Calculated properties

1. tetragonal CeCr2CSi2 (space group No. 123), neutral antisite Cr on the Si sublattice, 24-atom supercell, referenced to the pure elements: MACE-MPA-0 (machine-learned potential) energy of formation 1.62 eV
2. monoclinic Hf2Se3 (space group No. 11): DFT (r2SCAN) volume 23.2 Å³ per atom
3. Fr4OCl2, film, in (100) orientation,, ~14 Å thick, indexed on the ordered crystal's axes, outermost Fr replaced by Cs: HISS+SOC theoretical lowest direct bandgap 1.860 eV
4. monoclinic PtAu3 (space group No. 12): DFT (PBEsol) density of states N(E) averaged over approximately E_F ± 0.4 eV 0.328 states/eV per atom
5. NbWMoS6 (space group P3m1), Se substituting for S (site 1 of 6), 1 in 24: r2SCAN+D3(BJ) density of states N(E) averaged over approximately E_F ± 0.4 eV 0.248 states/eV per atom
6. Na4GaI5 (space group C2/m), (100) surface, 6.6 Å film: DFT (PBEsol) surface formation energy 0.31 J m-2
7. orthorhombic BeZn2Te3 (space group No. 44), (100) facet, 4.2-Å-thick slab: DFT (PBEsol) theoretical lowest direct bandgap 2.462 eV
8. tetragonal SrNiAgGe (space group No. 129), (100) facet, 4.0-Å-thick slab: vdW-DF3-opt2 E_vac − E_F 4.16 eV
9. tetragonal Ba2Pd4AuGe3 (space group No. 115), neutral antisite Pd on the Ge sublattice (4-fold site), 30-atom supercell, referenced to the pure elements: r2SCAN+SOC (remark: doubtful: it includes the strain energy of another functional's geometry) energy of formation -0.17 eV
10. trigonal HfTe2 (space group No. 164), with -2.4% equibiaxial strain applied parallel to (0001): r2SCAN+rVV10 (remark: doubtful) density of states N(E) averaged over approximately E_F ± 0.4 eV 0.234 states/eV per atom
11. tetragonal MgB2S4 (space group No. 87): PBEsol+D3 harmonic average of the effective mass of holes over crystal directions 0.622 m_0
12. ZnO (space group Pbca), (001) surface, 8.4 Å film: DFT (PBEsol) ionization potential (IP) 6.11 eV; vs experiment: ZnO (P63mc): ionisation energy 7.3 eV (n-type, depends on adsorbed gases)
13. MgTi2C (space group R-3m), neutral Mg-on-Ti antisite, 28-atom cell, from the pure elements: DFT (PBEsol) energy of formation 1.88 eV
14. trigonal GeP (space group No. 164), isolated sheet, 4 layers thick: rev-vdW-DF2 E_vac − E_F 4.82 eV
15. monoclinic ZrTi3B2 (space group No. 8): DFT (PBEsol) E_form -0.50 eV/atom
16. orthorhombic IrNi2CuAl4 (space group No. 25), Au on the Ni site (site 2 of 4), with 25% gold: DFT (r2SCAN) density of states N(E) averaged over approximately E_F ± 0.4 eV 0.281 states/eV per atom
17. rhombohedral InAlSe2 (space group No. 160): PET-OMat-S (machine-learned potential) compression modulus 46 GPa
18. K2NaCrF6 (space group Fm-3m), (110) surface, 11.7 Å film: hybrid DFT (HSE06) CBM depth below vacuum 1.76 eV
19. tetragonal CsLiI2 (space group No. 129): PBEsol+SOC volume 39.8 Å³ per atom
20. trigonal GaTeSiAs (space group No. 156), isolated sheet, 3 layers thick: rev-vdW-DF2 (remark: doubtful) ionization potential (IP) 5.26 eV
21. Au7CuAl2 (space group I4/mmm), neutral Cu-on-Al antisite, 30-atom cell, from the pure elements: MACE-MPA-0 (machine-learned potential) energy of formation 1.13 eV
22. monoclinic ScHf3Te8 (space group No. 12), neutral antisite Sc on the Hf sublattice (site 1 of 2), simulation box of 24 atoms: HSE06+D3(BJ) (remark: doubtful: a label or description may not fit the structure that was computed) density of states N(E) averaged over approximately E_F ± 0.4 eV 0.280 states/eV per atom
23. SrBi2O4 (space group C2/m), Pd substituting for Bi (site 2 of 2), 1 in 8: SCAN net magnetic moment of the simulation cell (spin only) 1 μB, largest atomic spin magnetic moment 0.450 μB
24. tetragonal La4Cu2O (space group No. 139), (100) facet, 7.4-Å-thick slab: DFT (PBEsol) surface formation energy 0.96 J m-2
25. rhombohedral W7Cr6 (space group No. 166): HISS density of states N(E) averaged over approximately E_F ± 0.4 eV 0.669 states/eV per atom
26. tetragonal Nb2WSi2 (space group No. 127): MS-PBEl density of states N(E) averaged over approximately E_F ± 0.2 eV 0.539 states/eV per atom
27. monoclinic MnPS3 (space group No. 12), Co on the Mn site, 1 of 6 replaced: HSE03 theoretical energy of the lowest unoccupied state relative to the highest occupied state 2.408 eV, net magnetic moment of the simulation cell (spin only) 2 μB, largest atomic spin magnetic moment 4.452 μB
28. MgInSnBi (space group P4mm), (110) surface, 7.3 Å film: DFT (LDA) E_vac − E_F 4.37 eV
29. cubic CaZrF6 (space group Fm-3m), (001) surface, 8.5 Å film: hybrid DFT (HSE06) theoretical lowest direct bandgap 9.102 eV
30. trigonal Nb4V2Mo3 (space group No. 164): MS-B86bl theoretical E_g 0.00 eV
31. orthorhombic HfRhSi (space group No. 62): DFT (PBEsol) volume 15.4 Å³ per atom
32. monoclinic Ac2MnNiO6 (space group No. 12), neutral vacant Ni site, 40-atom supercell, referenced to the pure elements: BEEF-vdW (remark: doubtful: it includes the strain energy of another functional's geometry) energy of formation 2.04 eV